Computed values

GGA-PBEsol run on IrNi4Zn5 (P4/mmm, No. 123) finished: DOS within ~0.2 eV of EF = 0.413 states/eV per atom
SCAN run on PPt5Sn (P4/mmm, No. 123) finished: DOS within ~0.2 eV of EF = 0.319 states/eV per atom
GGA-PBEsol run on AlInMg6 (P4/mmm, No. 123) (remark: doubtful: the k-mesh, or the interpolation on it, may be too coarse) finished: DOS within ~0.2 eV of EF = 0.395 states/eV per atom
HSE run on TiNb2 (Cmmm) finished: DOS within ~0.2 eV of EF = 1.107 states/eV per atom
optB88-vdW run on CuPdSc2 (P4/mmm, No. 123) finished: DOS within ~0.2 eV of EF = 0.736 states/eV per atom, average vF = 4.734 10⁵ m/s, shear modulus (VRH average) = 38.47 GPa, Hill Young's modulus EH = 102.6 GPa, c11 = 141.2 GPa, c12 = 83.77 GPa
HSE run on Rh3Ti2Y (P4/mmm, No. 123) finished: DOS within ~0.2 eV of EF = 0.319 states/eV per atom, shear modulus (VRH average) = 65.22 GPa, Hill Young's modulus EH = 173.1 GPa, c11 = 271.0 GPa, c12 = 113.3 GPa, c13 = 101.7 GPa
MS1 run on HfNb2 (Cmmm) finished: DOS within ~0.2 eV of EF = 1.360 states/eV per atom
LDA (VWN) run on CdInLaSr (F-43m, No. 216) finished: DOS within ~0.2 eV of EF = 0.698 states/eV per atom, average vF = 3.397 10⁵ m/s
TPSS run on AgNi3 (Pm-3m, No. 221) finished: DOS within ~0.2 eV of EF = 1.160 states/eV per atom, average vF = 2.827 10⁵ m/s, spin polarization near EF = -67.13 %, maximum local spin moment = 0.528 μ_B
HSE run on NSc2 (I41/amd, No. 141) finished: DOS within ~0.2 eV of EF = 0.759 states/eV per atom
LDA (VWN) run on Ag2CuMg4 (R-3m, No. 166) finished: DOS within ~0.2 eV of EF = 0.325 states/eV per atom
r²SCAN run on Ti4C3N (Cmmm) finished: DOS within ~0.2 eV of EF = 0.210 states/eV per atom